ZrC (Fm-3m), W migration by the vacancy mechanism, on Zr's site, paired with a vacancy of Zr by DFT (r2SCAN) → net Bader charge of the W atom in the transition state 1.64 e, magnetic moment of W at the transition state 0 μB, relaxation volume at the saddle point 6.4 Å3, nearest tungsten-carbon distance at the transition state 1.94 Å
Al3InP4 (P-43m), Ti-for-In substitution, an ordered alloy by r2SCAN with HSE06 band edges (remark: less sure for a partly filled d or f shell; the host's gap may be too narrow; this method missed its lab check) → donor level (+1/0) above E_v 1.23 eV, donor level (+1/0) below E_c 1.18 eV, acceptor level (0/-1) above E_v 2.05 eV, acceptor level (0/-1) below E_c 0.35 eV